{"formula": "SrCaTe₂O₆", "sg": "P2₁/c, no. 14", "xc": "r2SCAN", "mass density [g/cm³]": 4.90, "E_compound − E_competing phases [meV/atom]": 32}
{"formula": "SnAc₂Te₄Se₃", "sg": "Ama2, no. 40", "xc": "r2SCAN+rVV10", "mass density [g/cm³]": 7.12, "E_compound − E_competing phases [meV/atom]": 6, "cohesive energy (E_coh) [eV per atom]": 4.19, "N(E_F) [per eV per atom]": 0.16}
{"formula": "ReHfSi", "sg": "P6̄2m, no. 189", "xc": "rev-vdW-DF2", "mass density [g/cm³]": 13.85, "E_compound − E_competing phases [meV/atom]": -195, "N(E_F) [per eV per atom]": 0.24}
{"formula": "ZnNa₂GeSe₄", "sg": "I4̄, no. 82", "xc": "r2SCAN+rVV10", "mass density [g/cm³]": 4.04, "E_compound − E_competing phases [meV/atom]": 20, "cohesive energy (E_coh) [eV per atom]": 3.21}
{"formula": "Ta₂BSe₂", "sg": "P3̄m1, no. 164", "xc": "r2SCAN+rVV10", "mass density [g/cm³]": 9.81, "E_compound − E_competing phases [meV/atom]": 12, "cohesive energy (E_coh) [eV per atom]": 6.54, "N(E_F) [per eV per atom]": 0.31}
{"formula": "half-Heusler SnIrTa", "xc": "r2SCAN", "mass density [g/cm³]": 13.75, "E_compound − E_competing phases [meV/atom]": -182, "cohesive energy (E_coh) [eV per atom]": 6.73}
{"formula": "Sn₄Ni₈ScTm₃", "sg": "Pm3̄m, no. 221", "xc": "r2SCAN", "mass density [g/cm³]": 9.81, "E_compound − E_competing phases [meV/atom]": 38, "N(E_F) [per eV per atom]": 0.62}
{"formula": "lithium tetrahydridoborate (LiBH₄)", "sg": "P6₃mc, no. 186", "experimental value": "LiBH4 (Pnma): density 0.67 g/cm³", "xc": "r2SCAN", "mass density [g/cm³]": 0.76, "E_compound − E_competing phases [meV/atom]": 46, "cohesive energy (E_coh) [eV per atom]": 3.18}
{"formula": "RaPb2Cl6", "sg": "P-3m1", "xc": "r2SCAN+rVV10", "mass density [g/cm³]": 5.20, "E_compound − E_competing phases [meV/atom]": 40, "cohesive energy (E_coh) [eV per atom]": 3.68}
{"formula": "Ti₄BaS₈", "sg": "R3̄m, no. 166", "xc": "r2SCAN", "mass density [g/cm³]": 3.10, "E_compound − E_competing phases [meV/atom]": -10, "cohesive energy (E_coh) [eV per atom]": 5.16, "N(E_F) [per eV per atom]": 0.46}
{"formula": "PtCa", "sg": "Pm3̄m, no. 221", "xc": "r2SCAN", "mass density [g/cm³]": 9.39, "E_compound − E_competing phases [meV/atom]": 50, "cohesive energy (E_coh) [eV per atom]": 4.80, "N(E_F) [per eV per atom]": 0.24}
{"formula": "rhombohedral GeSe", "sg": "R3m", "experimental value": "GeSe (Pnma): density 5.6 g/cm³, cohesive energy 642 kJ/mol (heats of formation)", "xc": "r2SCAN+rVV10", "mass density [g/cm³]": 5.49, "cohesive energy (E_coh) [eV per atom]": 3.57}
{"formula": "Bi₄Ba₃RbO₁₂", "sg": "R3̄c, no. 167", "xc": "r2SCAN", "mass density [g/cm³]": 7.80, "E_compound − E_competing phases [meV/atom]": -1, "cohesive energy (E_coh) [eV per atom]": 4.33, "N(E_F) [per eV per atom]": 0.11}
{"formula": "TaTe₃", "sg": "P2₁/m, no. 11", "xc": "r2SCAN+rVV10", "mass density [g/cm³]": 8.28, "E_compound − E_competing phases [meV/atom]": 58, "cohesive energy (E_coh) [eV per atom]": 4.25, "N(E_F) [per eV per atom]": 0.26}
{"formula": "K2Pd3O4", "sg": "R-3m", "xc": "PBEsol", "mass density [g/cm³]": 4.83}
{"formula": "PdNa₃₂O₁₅", "sg": "Im3̄m, no. 229", "xc": "r2SCAN", "mass density [g/cm³]": 2.59, "E_compound − E_competing phases [meV/atom]": 41, "cohesive energy (E_coh) [eV per atom]": 2.93}
{"formula": "LiPaO3", "sg": "R3c", "xc": "r2SCAN+rVV10", "mass density [g/cm³]": 7.31, "E_compound − E_competing phases [meV/atom]": 25, "cohesive energy (E_coh) [eV per atom]": 6.75}
{"formula": "PbBaS₂", "sg": "P4/mmm, no. 123", "xc": "r2SCAN+rVV10", "mass density [g/cm³]": 5.76, "cohesive energy (E_coh) [eV per atom]": 4.41}
{"formula": "double perovskite barium yttrium tantalate", "sg": "Fm3̄m, no. 225", "xc": "r2SCAN+rVV10", "mass density [g/cm³]": 7.09, "E_compound − E_competing phases [meV/atom]": -92, "cohesive energy (E_coh) [eV per atom]": 6.97}
{"formula": "Cu₂YLiP₂", "sg": "P3̄m1, no. 164", "xc": "r2SCAN", "mass density [g/cm³]": 5.27, "E_compound − E_competing phases [meV/atom]": -29, "cohesive energy (E_coh) [eV per atom]": 4.29, "N(E_F) [per eV per atom]": 0.05}
{"formula": "Be₂MgCl₆", "sg": "C2/c, no. 15", "xc": "r2SCAN+rVV10", "mass density [g/cm³]": 2.32, "cohesive energy (E_coh) [eV per atom]": 3.75}
{"formula": "Nb2O5", "sg": "I-4", "experimental value": "Nb2O5 (phase not stated): density 4.5 g/cm³, cohesive energy 6.85 eV per atom (atomization enthalpy at 298 K, from measured heats, thermochemical cycle)", "xc": "r2SCAN", "mass density [g/cm³]": 4.58, "E_compound − E_competing phases [meV/atom]": 6, "cohesive energy (E_coh) [eV per atom]": 6.75}
{"formula": "gamma-silver monoiodide", "experimental value": "density 5.683 g/cm³ (miersite (α), 303 K)", "xc": "r2SCAN+D4", "mass density [g/cm³]": 5.58, "E_compound − E_competing phases [meV/atom]": 10}
{"formula": "ScAgF₆", "sg": "P1̄, no. 2", "xc": "r2SCAN+rVV10", "mass density [g/cm³]": 4.16, "cohesive energy (E_coh) [eV per atom]": 4.22}